Formula & Space group & System & Theory & Remark & Result \\
\hline
cubic zirconium dodecaboride & Fm$\bar{3}$m & (111) in-plane biaxial strain of -1.2% & OFR2 & - & density of states within about 0.4 eV of the Fermi level 0.100 states/eV per atom; energy relative to the unstrained cell 4.713 meV/atom; mean in-plane stress, positive in tension -7.835 GPa \\
cubic Co$_2$AlSi & Fm$\bar{3}$m & ISPIN = 1 & rVV10 & - & density of states within about 0.4 eV of the Fermi level 0.793 states/eV per atom; energy relative to the ferromagnetic start 55.23 meV per Co atom \\
cubic In$_4$Sn$_4$Bi$_3$Sb & P$\bar{4}$3m & - & PBEsol & doubtful & density of states within about 0.4 eV of the Fermi level 0.312 states/eV per atom \\
hexagonal CuIn$_6$Sb$_2$ & P$\bar{6}$2c & - & PBEsol & - & density of states within about 0.4 eV of the Fermi level 0.456 states/eV per atom; energy relative to the P-62m order with 50% unlike pairs 45.15 meV/atom \\
tetragonal ordered Zr$_2$Zn$_{0.5}$Cd$_{0.5}$ & P4/nmm & - & mBEEF & - & density of states within about 0.4 eV of the Fermi level 0.919 states/eV per atom \\
tetragonal MgRh$_4$ZnGa$_2$ & I$\bar{4}$m2 & - & SOGGA & - & density of states within about 0.4 eV of the Fermi level 0.326 states/eV per atom \\
rhombohedral Nb$_6$Zn$_7$ & R$\bar{3}$m & - & optB88-vdW & - & density of states within about 0.4 eV of the Fermi level 0.684 states/eV per atom \\
tetragonal HfCo$_4$Ge$_6$ & I$\bar{4}$2m & under uniaxial strain of +1% in the [110] direction, other dimensions fixed & r²SCAN & - & density of states within about 0.4 eV of the Fermi level 0.486 states/eV per atom; energy relative to the unstrained cell 0.782 meV/atom; uniaxial stress, positive in tension 1.996 GPa \\
ZrTi6C2N5 & Cm & - & MS2 & - & density of states within about 0.4 eV of the Fermi level 0.334 states/eV per atom \\
Pt6Al8Si & R-3 & - & r²SCAN & - & density of states within about 0.4 eV of the Fermi level 0.170 states/eV per atom \\
tetragonal Zr$_4$WGe$_3$ & I4/mcm & - & PBEsol & - & density of states within about 0.4 eV of the Fermi level 0.594 states/eV per atom \\
tetragonal MnRu$_4$Pb$_3$ & I4/mmm & (001) biaxial strain, ε$_∥$ = +1.6%, ε$_⊥$ = 0 & HSE06 & - & density of states within about 0.4 eV of the Fermi level 0.390 states/eV per atom; largest spin moment on one atom 4.410 μB \\